{"compound": "BiMg2O4 (210)", "space_group": "#227", "method": "DFT-r2SCAN", "surface energy [J/m2]": 1.06}